First-principles data

r²SCAN (on a learned potential's structures, which DFT didn't relax again where its forces were small, with any size correction from that potential's own relaxations) gives tetragonal Ag₂MgO₂ [P4₁2₁2] (ion: Ag, by: vacancy, directions: 3) a 3D Ag vacancy migration barrier of 0.42 eV.